DFT results

* FeNi4Al(100) surface in C2/m, 3.8 Å thick: HSE06 DOS near EF (about ±0.2 eV) 0.248 states/eV per atom, degree of spin polarisation around EF -21.70 %, largest atomic spin magnetic moment 3.319 μB
* TlNiO3 in Pnma, (001) surface, 5.2 Å film: PBEsol DOS near EF (about ±0.2 eV) 0.389 states/eV per atom, degree of spin polarisation around EF 35.46 %, largest atomic spin magnetic moment 0.610 μB
* SrTl3, (111)-oriented slab, ≈8-Å-thick layer: PBEsol+SOC (remark: doubtful: the k-mesh, or the interpolation on it, may be too coarse) DOS near EF (about ±0.2 eV) 0.662 states/eV per atom
* TiW in Cmme, (110) surface, 5.1 Å film: r2SCAN DOS near EF (about ±0.2 eV) 1.377 states/eV per atom